GaAg₄ in I4/m, no. 87 by r²SCAN => resistivity times mean free path along worst axis 10.2 ×10⁻¹⁶ Ω m²
CsI₃ in Pnma, no. 62 by r2SCAN+rVV10 => nearest neighbours (I–I) 2.88 Å, nearest neighbours (Cs–I) 3.73 Å
CrGdSrO₄ in I4mm, no. 107 by r2SCAN+U => mean electron effective mass 1.80 m_e
TiCoIrPt in Pmmm by r²SCAN => resistivity times mean free path along worst axis 27.3 ×10⁻¹⁶ Ω m²
SnMnMg₁₄ in Amm2, no. 38 by r²SCAN => elastic constant (C11) 81.6 GPa, elastic constant (C12) 20.4 GPa, elastic constant (C13) 22.6 GPa, elastic constant (C22) 80.2 GPa, elastic constant (C23) 26.5 GPa, elastic constant (C33) 79.2 GPa
Pd₃CaP in Aea2, no. 41 by r²SCAN => resistivity times mean free path along worst axis 31.4 ×10⁻¹⁶ Ω m²
Cu₂Rh₄Y₂B in I4/mmm, no. 139 by r²SCAN => volume 14.8 Å³/atom
VTaO₄ in Cmmm, no. 65 by r2SCAN+U => bulk over shear modulus 2.25, longitudinal sound speed 7.00 km/s, transverse sound speed 3.70 km/s, mean sound speed 4.13 km/s, Debye temperature 551 K, minimum lattice thermal conductivity 1.6 W/(m K)